Calculated properties

We ran r2SCAN meta-GGA on Sb on W's site in amorphous W4N (mean over sites) (remark: not checked against measurements; a learned potential made the glass; only 2 sites gave a value; sites were chosen for an easy hop of the host's atom) and found that its binding energy to a neighboring W vacancy (positive = attractive) is 0.94 eV, its ΔE‡ for the hop into a neighboring W vacancy is 0.53 eV and its excess activation energy of vacancy-mediated hopping over W's own (hop barrier difference less vacancy binding) is -1.36 eV.

When the reaction N-Ti(NH2)(NMe2)2* + NH3 → N-Ti(NH2)2(NMe2)* + HNMe2 (co-reactant's ligand exchange; following N-H* + Ti(NMe2)4 → N-Ti(NMe2)3* + HNMe2 and then N-Ti(NMe2)3* + NH3 → N-Ti(NH2)(NMe2)2* + HNMe2; the grafted Ti is bonded to one NH of the surface) on β-Si3N4(0001) with 6.0 NH2 and 6.0 NH per nm² (1.50 nm² cell) is calculated with transition-state theory on HSE06-D3(BJ)//r2SCAN+rVV10 (remark: r2SCAN+rVV10 missed its lab check on barriers), the common logarithm of the rate coefficient in s⁻¹ for reaction from the adsorbed state at T = 300 °C is 4.1 and the common logarithm of the rate coefficient in s⁻¹ for reaction from the adsorbed state at T = 400 °C is 5.4.

We ran ωB97M-V with measured sublimation enthalpies and rev-vdW-DF2's formation energy of the solid on the reaction Ti(CH3)2Cp2(g) + 2 SiH4(g) → TiSi2(s) + 4 C2H2(g) + 4 CH4(g) (remark: this method missed its lab check) and found that its change in enthalpy on reaction, ΔH, at 298 K is 3.55 eV.

When an O atom (of a hydroxyl; neighbours Ga at 1.86 Å (which has 4 O), In at 2.19 Å (6 O); H at 0.995 Å; 1.0 Å from the defect) at interstitial H (charge +1; as a hydroxyl; nearest metals Ga at 2.5 Å, In at 2.7 Å, Zn at 2.8 Å, Ga at 3.1 Å and In at 3.1 Å) in amorphous In-Ga-Zn oxide (In:Ga:Zn = 3:2:1) is calculated with LAK with a full core hole on r2SCAN geometries (remark: such values missed their lab check; a learned potential made the glass; includes a lasting rearrangement of the glass), the O K-edge onset energy relative to that of the same atom in the defect-free cell is 2.26 eV and the E_centroid(with defect) − E_centroid(without defect) for the same atom's O K-edge absorption is 1.31 eV.